First-principles data

I substituting for S (site 5 of 6) in Hf3ZrS6Se2 (Cm) (1 in 12) was studied in PBE (remark: doubtful), where its M_tot per cell equals 0.000 μ_B and its max. atomic spin moment ms equals 0.000 μ_B.

rhombohedral SnGeSSe (11-20) (R3m) (6.0 Å film) was studied in r2SCAN, where its electron affinity equals 4.14 eV.

The neutral V_{Cl} defect in tetragonal K2PdCl4 (P4/mmm) (28-atom cell) was studied in PBEsol, where its M_tot per cell equals 1 μ_B and its max. atomic spin moment ms equals 0.506 μ_B.

Within PBEsol, the neutral Mg_{Cd} defect in cubic MgAg2Cd (Fm-3m) (32-atom cell) is found to have a mean outward displacement of first-shell atoms from the defect site of -0.033 Å and a largest atomic shift in the host crystal of 0.033 Å.

tetragonal FeNiPt2 (P4/mmm) was studied in PBEsol, where its net magnetic moment μ equals 1.18 μB/atom.

Within rVV10, Hf3ZrS8 (P-3m1) is found to have a lattice parameter a of 3.677 Å and a c-axis lattice parameter of 23.38 Å.

β-Sn (100) (I41/amd) (17.3 Å film) was studied in PBE+SOC, where its average DOS within approximately ±0.2 eV of the Fermi level equals 0.465 states/eV per atom.

monoclinic GaAl2InO6 (Pm) was studied in PBEsol, where its CBM effective mass equals 0.27 m_0.